DFT results

Crystal & Space group & System & Functional & Remark & Result \\
\hline
interstitial H in non-crystalline In-W oxide of metal ratio In:W = 14:1 & - & 156-atom model no. 1 & hybrid DFT (HSE06) & a learned potential made the glass; not checked against measurements; the RPA puts such levels lower in energy & transition level below conduction band (+1/-1, between each charge's most stable site, counting only the hydride at -1) -1.36 eV; transition level below conduction band (+1/-1, between each charge's most stable site) -0.97 eV \\
InGaZnO$_{4}$ (R3m) doped with hafnium to 7.7×10²⁰ atoms/cm³ (6.25% of the gallium sites) & - & crystal with separate Ga and Zn layers, neutral dopants in a periodic supercell, undoped r2SCAN lattice parameters, without SOC & LAK on r2SCAN geometries & not checked against measurements & Fermi level above the conduction band edge 0.949 eV \\
silicon substituted for aluminum at the coincidence-site-lattice (CSL) interface of NiAl(110) and Ru(0001) & - & most stable solute site, one solute atom every 0.93 nm², 8:15 match of surface cells, rotated 30°, Ru strained -0.2% and -2.2% in-plane & DFT (r2SCAN) & an idealized interface, with no sites tried inside the Ru & shortest Si-Ni distance from the solute 2.34 Å; shortest Si-Ru distance from the solute 2.38 Å; shortest Si-Al distance from the solute 2.74 Å; Bader charge of the Si solute 0.35 e; Voronoi volume of the Si solute 11.8 Å³ \\
InGaZnO$_{4}$ (amorphous, low density, 5.53 g/cm³) & - & O atom (neighbours Zn at 1.91 Å (which has 4 O), Zn at 2.07 Å (5 O), In at 2.14 Å (4 O), In at 2.23 Å (5 O); 2.37 Å from the defect) at an O vacancy (charge +1; the missing O was bonded to 2 In and 2 Zn; nearest metals In at 1.9 Å, In at 2.2 Å, Zn at 2.4 Å, Zn at 3.1 Å and Zn at 3.6 Å) & LAK on r2SCAN geometries & a learned potential made the glass; this form is never the stable one in HSE06 & net s spin on the atom (in its PAW sphere) 0.007 electrons; net p spin on the atom (in its PAW sphere) 0.048 electrons \\
Ir(111) with a quarter monolayer of O adsorbed at fcc hollows in a (2×2) pattern & - & Zr atom (bonded to 3 N and 5 C, and to O of the surface) of intact adsorbed ZrCp(NMe2)3, surface coverage 0.98 nm⁻² & r2SCAN+rVV10 & - & shortest bond length Zr-N 2.11 Å; longest bond length Zr-N 2.22 Å; shortest bond length Zr-C 2.51 Å; longest bond length Zr-C 2.58 Å; bond length Zr-O (to the surface) 2.29 Å; height above the adsorbate-free surface's top heavy atom 2.5 Å \\
sinoite (disilicon dinitride oxide) & - & point defect Re$_{\mathrm{Si}}$ & G₀W₀@r2SCAN + r2SCAN relaxation energies & spin-orbit coupling matters here, and is left out; less sure for a partly filled d or f shell; the host's gap may be too narrow; not converged with the cell's size; not checked against measurements & transition level above valence band (0/-2) 5.14 eV \\
Si(001)(2×1)-H & - & band of the wag of BH2 bonded to two Si (mixed with the antisymmetric Si-B stretch of BH2 bonded to two Si; bend of SiH bonded to B and two Si; one mode per cell) at the reacting site after the step BH3(g) + H* → BH2* + H2(g) (at a surface Si atom), slab model with a cell area of 2.4 nm² & rev-vdW-DF2 & not checked against measurements; the product may have lower forms & infrared intensity (per cell, field normal to the surface) 6.8 km/mol \\
gas-phase ion-pair formation e⁻ + AlH2(SiMe3) → AlH(SiMe3)⁺ + H⁻ + e⁻ & - & - & PBE0-D3(BJ)//ωB97X-D3(BJ) & not checked against measurements & thermochemical threshold energy at 0 K 8.76 eV \\
ScCo2Si2 & I4/mmm & (100) top surface, current along [010], single crystal with fully diffuse surfaces & r2SCAN + a Boltzmann size-effect model & not checked against measurements; its bulk resistivity comes from a calculation that missed its lab check & thin-film resistivity at 295 K (5 nm thick) 35.7 μΩ cm; thin-film resistivity at 295 K (10 nm thick) 27.5 μΩ cm; thin-film resistivity at 295 K (20 nm thick) 22.9 μΩ cm \\
amorphous Ga-Zn-O with Ga:Zn = 5:1 & - & Zn atom (bonded to 4 O; 2.46 Å from the defect) at an O vacancy (charge 0; the missing O was bonded to 2 Ga and 1 Zn; nearest metals Ga at 1.6 Å, Ga at 1.8 Å, Zn at 2.5 Å, Ga at 3.0 Å and Ga at 3.3 Å) & LAK on r2SCAN geometries & such values missed their lab check; a learned potential made the glass & quadrupole coupling C_Q of ⁶⁷Zn 26.0 MHz \\
gas-phase dissociation HfMeCl → HfMe + Cl & - & - & CCSD(T)//ωB97X-D3(BJ) & not checked against measurements; spin-contaminated & bond dissociation energy at 0 K 5.13 eV \\
hydrogenated amorphous SiCN with 39 atomic percent hydrogen (simulated as Si$_{36}$N$_{22}$C$_{28}$H$_{54}$) & - & reaction Si-N + H2 → Si-H + H-N of one molecule with one Si-N bond, at one 1.78 Å bond picked as typical, with the attacked Si bonded to 3 N and 1 C, and the leaving N to 3 Si at angles of 120° and 125° to the bond, with the molecule beside it, before it reacts & r2SCAN+rVV10 & the glass is a bond-switching model & distance from the attacked Si to the leaving N 1.78 Å; distance from the attacked Si to the molecule's attacking H 4.86 Å; distance from the molecule's attacking H to the transferred H 0.75 Å; distance from the leaving N to the transferred H 4.60 Å \\